At the r2SCAN+U level, RuFe2Ba3O9 (P-3m1) shows an elastic constant (C11) of 259 GPa, an elastic constant (C12) of 97.1 GPa, an elastic constant (C13) of 74.4 GPa, an elastic constant (C33) of 271 GPa, an elastic constant (C44) of 58.8 GPa and an elastic constant (C14) of 27.0 GPa.